Computed values

Q: What does GGA-PBEsol give for AuBiP2O7 (C2)?
A: The mean atomic volume is 14.1 A^3/atom.

Task: estimate the Stillinger-Weber (force field) result for Zn7S2Se5 (R3m).
Answer: mean atomic volume 21.9 A^3/atom

Q: What does r²SCAN give for TiMoN2 (P-6m2) (external pressure of 4 GPa)?
A: The mean atomic volume is 9.6 A^3/atom.

Task: estimate the GGA-PBE result for HfSnO4 (P-4m2).
Answer: a-axis lattice constant 3.598 Å, unit-cell edge length c 5.396 Å, crystal density 8.585 g/cm³ and mean nearest-neighbor separation 2.054 Å

Q: What does GGA-PBE give for SrHfCu2Sb4 (P4mm)?
A: The a-axis lattice constant is 4.298 Å, the unit-cell edge length c is 10.20 Å, the crystal density is 7.758 g/cm³, the mean nearest-neighbor separation is 2.888 Å, the minimum first-shell distance around Cu is 2.640 Å and the distance from Cu to its farthest first-shell neighbor is 2.678 Å.

Q: What does GGA-PBEsol give for VW4Ge3Si7 (Cm) (-3.6% (100) biaxial strain)?
A: The mean atomic volume is 12.9 A^3/atom.

Task: estimate the AM05 result for LuSc2AlN4 (I-4m2) (remark: doubtful: the gap is so narrow that the bands may be crossed or inverted).
Answer: calculated band gap 0.05 eV

Q: What does GGA-PBE give for Mg3Zn3SSe5 (Cm) (+1.5% biaxial strain in the (001) plane)?
A: The orientationally averaged effective hole mass (harmonic average) is 0.386 m₀, the energy relative to the unstrained structure is 3.173 meV/atom and the mean in-plane normal stress in the tension-positive convention is 1.418 GPa.

Q: What does GGA-PBEsol give for ZrTiO4 (C2/m) (+1.5% biaxial strain in the (010) plane, other dimensions held)?
A: The mean nearest-neighbor separation is 1.918 Å, the minimum first-shell distance around O is 1.758 Å and the distance from O to its farthest first-shell neighbor is 2.225 Å.

Task: estimate the PBE+D3(BJ) result for S (sulfur) (P3121).
Answer: Hill-averaged shear modulus GH 9.32 GPa, Young's modulus (Voigt–Reuss–Hill average) 23.46 GPa, C11 14.03 GPa, C12 5.03 GPa and C13 11.05 GPa
When S (Fddd) is measured, the Young's modulus is 19.5 GPa. When S (amorphous, glassy) is measured, the shear modulus is 2.1 GPa (273 K).

Q: What does GGA-PBEsol give for Pb2ZrSnO6 (I4/m) (external pressure of 8 GPa)?
A: The mean atomic volume is 13.1 A^3/atom.

Task: estimate the PBE+SOC result for AuTlTe2 (I-4m2).
Answer: density of electronic states g(E) within roughly 0.2 eV on either side of the Fermi level 0.598 states/eV per atom and Fermi velocity averaged over the Fermi surface 5.234 10⁵ m/s

Q: What does GGA-PBEsol give for CaCH2S3Cl (C2/m)?
A: The orientationally averaged effective hole mass (harmonic average) is 1.075 m₀.

Task: estimate the PBE+D3(BJ) result for ordered In0.5Ga0.5S0.5Se0.5 (P3m1) (+2.4% (0001) biaxial strain).
Answer: calculated minimum direct band gap 0.172 eV

Task: estimate the PET-OMat-S (machine-learned potential) result for CuAsTe2 (P-4m2).
Answer: E_form 0.07 eV per atom

Q: What does GGA-PBEsol give for CsCNS (Pnma) (+3.6% shear strain between [010] and [001])?
A: The mean nearest-neighbor separation is 1.785 Å, the minimum first-shell distance around C is 1.192 Å and the distance from C to its farthest first-shell neighbor is 1.192 Å.